GGA-PBEsol run on CCrHf2N2 in P3m1, trigonal, (11-20) face, film thickness 4.8 Å finished: mean NN distance = 2.026 Å, distance between the top and bottom atomic planes of the slab = 3.258 Å, shortest interatomic distance d_min = 1.805 Å
PBE+D3(BJ) run on WMoS4 in Pmmn, sheet, 2 layers finished: mean NN distance = 2.403 Å, vertical distance between the top and bottom atoms = 9.217 Å, average interlayer spacing = 6.075 Å
GGA-PBE run on CoRh in P-6m2, hexagonal, (11-20) face, film thickness 8.0 Å finished: mean NN distance = 2.485 Å, distance between the top and bottom atomic planes of the slab = 6.649 Å, shortest interatomic distance d_min = 2.412 Å
PBE+D3(BJ) run on HfS2Se2Ti in P2/m, monoclinic, nanosheet, 2L finished: mean NN distance = 2.501 Å, vertical distance between the top and bottom atoms = 9.172 Å, average interlayer spacing = 5.883 Å